Calculated properties

Q: What does DFT (PBEsol) give for indium bismuthide (InBi) (P4/mmm) (at a pressure of 2 GPa)?
A: The density of states N(E) averaged over approximately E_F ± 0.2 eV is 0.566 states/eV per atom.